{"compound": "CdIn2SiO6", "space_group": "R-3, no. 148", "method": "r²SCAN", "remark": "without LO-TO splitting", "top optical phonon [cm⁻¹]": 737}
{"compound": "CdZn6S7", "space_group": "R3m", "method": "PET-OMAD-S (machine-learned potential)", "lowest optical phonon at the zone centre (negative if imaginary) [cm⁻¹]": 32.09, "mean lattice thermal conductivity at 300 K [W/(m K)]": 14.63, "lattice thermal conductivity across the c axis at 300 K [W/(m K)]": 16.04, "lattice thermal conductivity along the c axis at 300 K [W/(m K)]": 11.82, "mean lattice thermal conductivity at 300 K with a single isotope of each element [W/(m K)]": 15.81}